First-principles data

According to HSE06 ΔSCF on r²SCAN+rVV10 geometries, a surface Hf atom (bonded to 5 O and F, and to O of the adsorbate; 3.3 Å below the adsorbate-free surface's top heavy atom) beside reacted HCOOH (split into CHO2 (on Hf) and H (on O)) on amorphous HfO2 surface with F at an areal density of 6.7 atoms/nm² (coverage = 0.84/nm2) (remark: its lab check passed, but had no case like this; one small patch, and a learned potential made the glass; the surface is metastable, as it has a lower form; its calibration, in a metal, may not carry over; other products may be lower; less sure for a transition metal in a compound) has a core-level Hf 4f7/2 binding energy (from the vacuum level of the adsorbate-free surface, calibrated to one measured line) of 22.55 eV.
According to RPBE on r²SCAN geometries, Os migration by the interstitial mechanism in NiSi (Pnma) (axes b < a < c) (remark: not checked against measurements) has a migration barrier (along [010]) of 2.97 eV, a upper bound on the migration barrier (within the (001) plane) of 3.43 eV, a upper bound on the migration barrier (in all three dimensions) of 3.43 eV, a solution energy at the highest saddle (against bulk Os) of 3.97 eV, an energy of the true interstitial above the lowest form, where it takes a host atom's site of 2.13 eV and a migration barrier as a true interstitial, never resting on a host atom's site of 1.79 eV.
According to CCSD(T)//ωB97X-D3(BJ), the gas-phase dissociative ionization e⁻ + Hf(vinyl)4 → Hf(vinyl)3⁺ + C2H3 + 2 e⁻ (remark: not checked against measurements) has a thermochemical threshold energy at 0 K of 9.40 eV.
At the HSE06 on r²SCAN geometries level, an O atom (bonded to 2 In and 1 Ga; 3.52 Å from the defect) at interstitial H (charge -1; as H on metal; nearest metals In at 1.8 Å, Zn at 2.0 Å, In at 2.6 Å, Ga at 3.0 Å and Ga at 3.2 Å) in amorphous InGaZnO_x (In/Ga/Zn molar ratio 4/1/1) (remark: such values missed their lab check; a learned potential made the glass; usually not the lowest form at this charge) shows a quadrupole coupling C_Q of ¹⁷O of 5.73 MHz.
According to detailed balance with unit sticking on r²SCAN+rVV10//rev-vdW-DF2, POF3 adsorbed on Pt(111) (remark: the same calculation in rev-vdW-DF2 missed its lab check on binding energies) has a log10 of the desorption rate constant in s⁻¹ (200 °C) of 11.0, a log10 of the desorption rate constant in s⁻¹ (300 °C) of 11.7 and a log10 of the desorption rate constant in s⁻¹ (400 °C) of 12.1.
At the LAK ΔSCF on r²SCAN geometries level, a Ga atom (with a share of the trapped electrons; neighbours O at 1.86, 1.90 and 1.96 Å; nearest metal Ga at 2.62 Å; 1.41 Å from the defect) at an O vacancy (charge 0; the missing O was bonded to 1 In and 2 Ga; nearest metals Ga at 1.3 Å, Ga at 1.4 Å, In at 2.6 Å, Ga at 3.3 Å and In at 3.7 Å) in amorphous In-Ga-O with In:Ga = 1:5 (remark: not checked against measurements; a learned potential made the glass) shows a core-level Ga 2p binding-energy shift (relative to its element's mean in the defect-free film) of -0.64 eV.
According to GGA-PBEsol, polar orthorhombic (Pca21) ZrO2 with Ga on 6.25% of the cation sites and compensating vacancies on 1.56% of the O sites ((001) film, -2% biaxial strain, one Zr30Ga2O63 SQS, lowest-barrier unconstrained switching path found, 32 f.u.) (remark: not checked against measurements; its saddle is one of uniform reversal) has a switching barrier of 29.4 meV per formula unit.
At the r²SCAN+rVV10 level, an isolated Fe adatom on a 1T-SnS2 monolayer (remark: this method missed its lab check on barriers; the search for paths was incomplete; may depend on the cell and k-mesh) shows a hopping diffusion barrier in the easiest direction of 0.797 eV.
According to r²SCAN, the Σ9 (221)[1-10] symmetric tilt grain boundary in fcc Cu (pulled along its normal at 0 K with the lateral lattice held, 40-site bicrystal 2.5 Å across at its narrowest with boundaries 12 Å apart, 450 eV cutoff) (remark: a rearranged structure's, as it gave way in part first, so it may depend much on the loading steps) has a mean lateral stress (at the highest normal stress, tension positive) of 13.5 GPa and a shear stress on the boundary plane (at the highest normal stress) of 0.0 GPa.
According to r²SCAN, the point defect Zn(Nb) in Nb2N (niobium subnitride) (P-31m) (remark: not checked against measurements) has a solution energy (against bulk Zn and bulk Nb) of 2.27 eV.
According to DD-PBE0 on HSE06 geometries, the N(O)-F(O) complex in theta-aluminium oxide (C2/m) (charge -1, spin 1/2, on the O site with 3 Al at a mean 1.83 Å and the O site with 4 Al at a mean 1.93 Å, about C1 symmetry, nucleus: Al with 4 O at 1.78 to 1.85 Å, 2.6 Å from the atom with the most spin) (remark: this charge is never the stable one) has a quadrupole coupling eQVzz/h of ²⁷Al of 4.63 MHz and a net spin on the atom (in its Voronoi cell) of 0.213 electrons.
At the r²SCAN level, an In atom (bonded to 5 O; 3.07 Å from the defect) at an O vacancy with one H 2.6 Å away (charge -1; as H on metal; the missing O was bonded to 3 In; the metals nearest to the vacant site are In at 1.7 Å, In at 1.8 Å, In at 2.3 Å, In at 3.1 Å and Ga at 3.4 Å) in amorphous InGaZnO_x (In/Ga/Zn molar ratio 2/1/1) (remark: not checked against measurements; a learned potential made the glass; it may ionize in a larger cell; metals trap two of the electrons, and in HSE06 such forms are almost never as stable as charge +1; without the cell's charged background, about 0.2 eV higher per unit of positive charge; with the core hole its sign may differ) shows an initial-state In 1s binding-energy shift (relative to its element's mean in the defect-free film) of 0.05 eV and an initial-state In 1s binding-energy shift (relative to the same atom without the defect) of 0.02 eV.
According to rev-vdW-DF2//r²SCAN+rVV10, the ligand transfer F* + Si(CH3)3(NMe2) → NMe2* + SiF(CH3)3, which hands NMe2 to a top In atom (originally bonded to 3 O and 3 F) on fluorinated bixbyite In2O3(111), with 3.4 F per nm² (1.78 nm² cell) (remark: not checked against measurements; the reagent may bind far more strongly at the surface's O) has an adsorption energy before reaction (negative if bound) of -0.82 eV.
At the ωB97X-D3(BJ) level, the insertion channel of the gas-phase SiCl2 + B(CH3)3 reaction leading to CH3B(CH3)SiCl2CH3 shows a B-C distance (reacting bond in the first reactant) of 1.58 Å, a B-C Mayer bond order (reacting bond in the first reactant) of 1.19 and a Hirshfeld charge on the B in the first reactant of 0.20 e.
At the HSE06+D3(BJ) + transition-state theory with a kT/h prefactor level, an O vacancy in the interfacial region between an amorphous Al2O3 film and the SnO(001) substrate (6.0 Å into the amorphous Al2O3 from interface 1, total charge +1, reaction: H in the O vacancy → the vacancy + H on a nearby anion) (remark: one path at one site in one model; not checked against measurements) shows a log10 of the zero-point-corrected forward rate per second (at 125 °C) of -19.5 and a log10 of the zero-point-corrected forward rate per second (at 400 °C) of -6.0.
According to r²SCAN+rVV10//rev-vdW-DF2, (CH3)3CNH2 adsorbed on Rh(111) precovered with 1.3 hfac per nm² (1.57 nm² cell, hfac: hexafluoroacetylacetonate) (remark: the same calculation in rev-vdW-DF2 missed its lab check on clean surfaces; the slab's lower magnetic state isn't used; the clean surface's cell may differ in width) has a change in adsorption energy from the clean surface (positive if weaker) of -0.45 eV.
At the r²SCAN level, a Ga atom (bonded to 4 O; to 5 O without the defect; 2.32 Å from the defect) at an O vacancy (charge +2; the missing O was bonded to 2 In, 1 Ga and 1 Zn; nearest metals In at 2.3 Å, In at 2.3 Å, Ga at 2.3 Å, Zn at 2.4 Å and Ga at 3.6 Å) in amorphous InGaZnO_x (In/Ga/Zn molar ratio 3/2/1) (remark: such values missed their lab check; a learned potential made the glass; includes a lasting rearrangement of the glass) shows a quadrupole coupling C_Q of ⁷¹Ga of -14.3 MHz and a field-gradient asymmetry η of 0.79.
At the HSE06 on r²SCAN geometries level, an O atom (bonded to 3 In and 2 Zn; 3.21 Å from the defect) at an O vacancy holding one H (charge +1; as H on metal; the missing O was bonded to 1 In and 3 Zn; nearest metals Zn at 1.7 Å, Zn at 2.2 Å, In at 2.2 Å, Zn at 2.5 Å and Zn at 3.2 Å) in amorphous In-Zn-O with In:Zn = 1:3 (remark: such values missed their lab check; a learned potential made the glass) shows a quadrupole coupling C_Q of ¹⁷O of -2.34 MHz.
At the LC-ωPBE-D3(BJ)/SMD//B3LYP-D4 level, aqueous-phase Si–O bond scission in the SiO2 cluster model SiF3-OSiH3 by CH3COOH (associative pathway, 3 additional explicit waters, etchant concentration 1 mol/L) (remark: this method missed its lab check) shows a Gibbs energy of the reactant complex relative to the separated reactants (25 °C) of 27.1 kJ/mol, a Gibbs energy of the first transition state relative to the separated reactants (Si-O forms, 25 °C) of 39.1 kJ/mol, a Gibbs energy of the first intermediate relative to the separated reactants (adduct, 25 °C) of 14.1 kJ/mol, a Gibbs energy of the second transition state relative to the separated reactants (Si-O forms, 25 °C) of 29.6 kJ/mol, a Gibbs energy of the second intermediate relative to the separated reactants (adduct, 25 °C) of 10.5 kJ/mol and a Gibbs energy of the third transition state relative to the separated reactants (2 H transfers, 25 °C) of 32.9 kJ/mol.
At the r²SCAN level, a Zn atom (bonded to 4 O; 2.49 Å from the defect) at interstitial H (charge -1; as a hydroxyl; nearest metals Zn at 2.5 Å, Zn at 2.6 Å, In at 2.7 Å, In at 2.8 Å and In at 3.1 Å) in amorphous In-Ga-Zn oxide (In:Ga:Zn = 1:3:6) (remark: such values missed their lab check; a learned potential made the glass; metals trap two of the electrons, and in HSE06 such forms are almost never as stable as charge +1) shows a quadrupole coupling C_Q of ⁶⁷Zn of 28.4 MHz and a field-gradient asymmetry η of 0.31.
At the rev-vdW-DF2//r²SCAN+rVV10 level, S-adsorbed ZrN(100) (θ = 1.2 S/nm², initially adsorbate-free surface) (A = 0.84 nm² per surface cell) shows a work function of 3.97 eV and a change in work function from the unmodified surface of 1.25 eV.
At the DFT-LDA level, Sc-substituted polar orthorhombic ZrO2 with Sc on 6.25% of cation sites, having compensating vacancies on 1.56% and uncompensated vacancies on 3.12% of its O sites (zero stress, single Zr30Sc2O61 SQS cell, homogeneous polarization switching with polar and spacer layers interchanged) (remark: the same calculation in r2SCAN+rVV10 missed its lab check; real films switch at far lower fields) shows an intrinsic coercive field from the path's steepest slope (forward) of 9.2 MV/cm and an intrinsic coercive field from the path's steepest slope (backward) of 8.2 MV/cm.
At the r²SCAN ΔSCF on r²SCAN+rVV10 geometries level, a C atom (bonded to 3 H and N; C-N 1.47 Å; one of 2 alike) of intact adsorbed HfCp(NMe2)3 on hydroxylated w-ZnO(0001) with a bridging OH coverage of 5.6 nm⁻² (coverage = 0.92/nm2) (remark: not checked against measurements; the slab has an unscreened polarization field; partly dissociated, with a bond stretched by over 18%; a bond of the surface opens) shows a core-level C 1s binding-energy shift (relative to C bonded to 3 H and N in gaseous HfCp(NMe2)3) of -2.56 eV, an initial-state part of the C 1s shift (relative to C bonded to 3 H and N in gaseous HfCp(NMe2)3) of -1.26 eV and a final-state (screening) part of the C 1s shift (relative to C bonded to 3 H and N in gaseous HfCp(NMe2)3) of -1.30 eV.
At the TASK on r²SCAN geometries level, Zn-doped InSb (F-43m, 9.0×10²⁰ cm⁻³, 6.25% of In sites substituted) (neutral dopant repeated periodically, cell clamped at the dopant-free r2SCAN+rVV10 lattice, SO coupling ignored) (remark: the same calculation in HSE06 missed its lab check) shows a computed change in the band gap (undoped host with as many holes in jellium) of 0.007 eV, a rise of the absorption edge (undoped host with as many holes in jellium) of 0.629 eV, an optical effective mass (undoped host with as many holes in jellium) of 0.390 m_e and a unscreened plasma energy (undoped host with as many holes in jellium) of 1.79 eV.
At the DD-r²SCAN level, the S(O)-S(O) complex in α-quartz silicon(IV) oxide (P3221) (lowest formation energy configuration for each q) (remark: depends on the cell's size; not checked against measurements) shows a pressure coefficient of the transition level's height above the valence band (+2/+1) of 78 meV/GPa and a pressure coefficient of the transition level's depth below the conduction band (+2/+1) of 51 meV/GPa.
At the HSE level, the V(B)-Si(B) complex in h-boron nitride (P63/mmc) (at the measured lattice, charge -1, spin 1/2, about C1 symmetry, nucleus: N with 2 B at 1.40 Å, with the most spin) shows a principal ¹⁴N hyperfine value (smallest in size) of 71.6 MHz, a principal ¹⁴N hyperfine value (middle in size) of 75.6 MHz, a principal ¹⁴N hyperfine value (largest in size) of 165 MHz and a core-polarization part of the isotropic ¹⁴N hyperfine coupling of -30.3 MHz.
At the PBEsol ΔSCF on r²SCAN+rVV10 geometries level, a C atom (bonded to 3 H and N; one of 4 alike) of intact adsorbed Hf(NEtMe)4 on Mo(110), with half a layer of O in threefold hollows (2×1) (coverage 0.55 per nm²) (remark: not checked against measurements; at best metastable, as a reacted form is lower) shows a core-level C 1s binding-energy shift (relative to C bonded to 3 H and N in gaseous Hf(NEtMe)4, a mean over 4 such atoms, after adding the adsorbate-free surface's work function) of -0.69 eV.
According to r²SCAN ΔSCF on HSE06 geometries, an In atom (bonded to 4 O at 2.06 to 2.35 Å and 1 C at 2.17 Å; bonded to the added C; 0.8 Å into the amorphous In3GaZn2O8 from the interface) at C on O's site with added H (charge +5; 0.7 Å into the amorphous In3GaZn2O8 from the interface) in a stack of bilayer of a-Al2O3 on top of a-In3GaZn2O8 (remark: atoms' shifts narrowly missed their lab check; one small model of the interface; includes a wider rearrangement of the stack; an unsure alignment; atoms move off their sites) has a core-level In 3d binding-energy shift (relative to the mean line inside the amorphous In3GaZn2O8 without the defect) of 0.74 eV.
According to HSE06 on r²SCAN geometries, a Ga atom (bonded to 5 O; 3.43 Å from the defect) at interstitial H (charge +1; as a hydroxyl; nearest metals Zn at 2.5 Å, Zn at 2.5 Å, Zn at 2.5 Å, Zn at 2.8 Å and Zn at 2.8 Å) in amorphous Ga-Zn-O with Ga:Zn = 1:2 (remark: such values missed their lab check; a learned potential made the glass) has a quadrupole coupling C_Q of ⁷¹Ga of 16.6 MHz.
According to r²SCAN, a Ga atom (bonded to 4 O; 2.95 Å from the defect) at an O vacancy (charge +2; the missing O was bonded to 1 In and 2 Ga; nearest metals In at 1.9 Å, Ga at 2.5 Å, Ga at 2.6 Å, Ga at 3.0 Å and Ga at 3.3 Å) in amorphous InGaZnO_x (In/Ga/Zn molar ratio 2/3/1) (remark: not checked against measurements; a learned potential made the glass; without the cell's charged background, about 0.2 eV higher per unit of positive charge; with the core hole its sign may differ) has an initial-state Ga 1s binding-energy shift (relative to its element's mean in the defect-free film) of -0.12 eV and an initial-state Ga 1s binding-energy shift (relative to the same atom without the defect) of -0.17 eV.
At the r²SCAN+rVV10 level, the etch step *OH + *OH → *O + H2O(g) (H2O forming from OH and a neighbouring OH; once the site has reacted with 2 HBr) on (100)-oriented NiO with a clean surface (A = 1.38 nm² per surface cell) (remark: no Hubbard U; other bonds change too; the initial surface may have a lower form) shows a zero-point correction to the reaction energy (to the separated products) of -0.08 eV.
At the PBE0-D3(BJ)/SMD//B3LYP-D4 level, the aqueous cleavage of the Sn-O bond of Sn(OH)-OSnOH (a cluster model of SnO) by HF2⁻ (3 further explicit waters, etchant at 1 mol/L, a path on which the metal first binds the new group) (remark: this method missed its lab check; includes the metal's uptake of water; the metal may hold too few waters; forms with a further bridge, which can be much lower, were left out) shows a Gibbs energy of the reactant complex relative to the separated reactants (25 °C) of -65.4 kJ/mol, a Gibbs energy of the first transition state relative to the separated reactants (Sn-F forms and H transfer, 25 °C) of -57.1 kJ/mol, a Gibbs energy of the first intermediate relative to the separated reactants (with the bond whole and a new group other than water on the metal, 25 °C) of -87.3 kJ/mol, a Gibbs energy of the second transition state relative to the separated reactants (Sn-F forms and Sn-O breaks, 25 °C) of -68.0 kJ/mol, a Gibbs energy of the second intermediate relative to the separated reactants (with the bond whole and a new group other than water on the metal, 25 °C) of -100.5 kJ/mol and a Gibbs energy of the product complex relative to the separated reactants (25 °C) of -87.1 kJ/mol.